monoclinic ordered InP₀.₅Sb₀.₅ (010) (P2₁/m), 5.5 Å film
functional: WC
remark: doubtful: it includes the strain energy of another functional's geometry
surface energy σ: 0.50 J/m²

AgSnCl3 (R-3), (10-10) surface, 4.1 Å film
functional: DFT-HSE06
surface energy σ: 0.03 J/m²

cubic NbW₃ (110) (Fm3̄m), 6.7 Å film
functional: PET-OMAD-S (machine-learned potential)
surface energy σ: 3.23 J/m²

Sr2CuGaO3S (P4/nmm), (100) surface, 3.8 Å film
functional: DFT-r2SCAN
surface energy σ: 0.91 J/m²

orthorhombic Cu₂SiS₃ (110) (Cmc2₁), 16.3 Å film
functional: DFT-HSE06
surface energy σ: 0.39 J/m²

tetragonal NbGa (001) (I4₁/amd), 9.8 Å film
functional: PET-OMat-S (machine-learned potential)
surface energy σ: 1.93 J/m²

Ti6WO12 (R-3), (11-20) surface, 9.0 Å film
functional: MACE-MPA-0 (machine-learned potential)
surface energy σ: 0.84 J/m²

monoclinic La₃RuSn (010) (P2₁/m), 10.9 Å film
functional: DFT-HSE06
remark: doubtful: it includes the strain energy of another functional's geometry
surface energy σ: 0.93 J/m²

tetragonal InSn₂Te₄ (110) (I4̄2d), 11.1 Å film
functional: DFT-HSE06
remark: doubtful: it includes the strain energy of another functional's geometry
surface energy σ: 0.13 J/m²

monoclinic SbTeSe (100) (C2/m), 18.8 Å film
functional: PET-OMAD-S (machine-learned potential)
surface energy σ: 0.21 J/m²

L12 Pu₃Ga (111), 7.7 Å film
functional: DFT-r2SCAN
remark: not the ground state; doubtful: it includes the strain energy of another functional's geometry
surface energy σ: 1.15 J/m²

rhombohedral ZnMoF₆ (112̄0) (R3̄), 13.0 Å film
functional: PET-OMat-S (machine-learned potential)
surface energy σ: 0.56 J/m²

orthorhombic FrAuSe (100) (Cmcm), 7.3 Å film
functional: DFT-r2SCAN
surface energy σ: 0.16 J/m²

orthorhombic La₃Al₂Sn₂ (100) (Immm), 8.8 Å film
functional: MACE-MPA-0 (machine-learned potential)
surface energy σ: 0.84 J/m²

tetragonal Mg₄Bi₂N (100) (I4/mmm), 4.3 Å film
functional: PET-OMat-S (machine-learned potential)
surface energy σ: 0.51 J/m²

tetragonal Y₅InTe₄ (001) (I4/m), 9.1 Å film
functional: DFT-r2SCAN
surface energy σ: 0.53 J/m²